According to r²SCAN, Ti2Mn2Rh2GaAl (P-4m2) (remark: doubtful) has an a of 4.263 Å and a c of 5.942 Å.
At the GGA-PBEsol level, monoclinic CuBaSbTe₃ (P2₁/m, No. 11) shows an a of 9.374 Å, a b lattice parameter of 4.350 Å, a c of 9.531 Å, a mass density of 6.200 g/cm3, a mean distance to the closest neighbouring atom of 2.893 Å and a lattice angle β of the conventional cell of 103.5 deg.